Calculated properties

Task: estimate the r2SCAN+rVV10 result for the (010) surface of Nb2Sn5 (space group C2/m) (another cut).
Answer: surface energy 0.75 J/m2

Q: What does DFT-r2SCAN give for Li2ZrTeO6 (space group R3)?
A: The density is 5.11 g/cm³ and the cohesive energy is 5.11 eV/atom.

Task: estimate the DFT-PBE result for a Ba2Pt(010) slab (space group Pnnm).
Answer: work function 2.15 eV

Task: estimate the drift-diffusion with the PBEsol barrier (HSE06 oxide band edges) result for TaC on 1.2 nm HfO2 and 0.4 nm SiO2, cap plane with 1 Ta, oxygen plane with 3 C.
Answer: threshold voltage 0.250 V and channel charge 10.7 10¹²/cm²

Task: estimate the DD-r2SCANH with spin-orbit coupling result for CsBi2F7 (space group Cmmm).
Answer: theoretical band gap 5.78 eV

Q: What does DFT-PBE give for an In(001) slab (space group I4/mmm)?
A: The surface energy is 0.33 J/m2.
When In (I4/mmm) is measured, the mean surface energy is 0.6 J/m².

Q: What does DFT-r2SCAN give for BaPdAs (space group P63/mmc)?
A: The net magnetic moment is 0.00 μB/atom.

Task: estimate the B3LYP-D3(BJ) result for methoxyboron dichloride (100 °C).
Answer: saddle energy on oxide 0.39 eV and reaction energy on oxide -0.62 eV

Q: What does DFT-r2SCAN give for interstitial He in Ti8CN4 (space group P-4m2)?
A: The binding energy of one added He atom is -3.20 eV, the volume that one added He atom takes up is 3.7 Å³ and the change of the cell's net moment with one He atom added is 0.80 μB.

Q: What does DFT-r2SCAN give for CsPd2Pb2 (space group I4/mmm)?
A: The density is 8.06 g/cm³, the energy above competing phases is 70 meV/atom, the cohesive energy is 3.18 eV/atom and the states at Fermi level is 0.44 per eV per atom.

Q: What does DFT-r2SCAN give for BaPt2Ge2 (space group I4/mmm)?
A: The formation energy is -0.77 eV/atom.

Task: estimate the r2SCAN+rVV10 result for CaThIr (space group Pnma).
Answer: density 9.73 g/cm³, energy above competing phases 105 meV/atom, cohesive energy 5.98 eV/atom and states at Fermi level 0.84 per eV per atom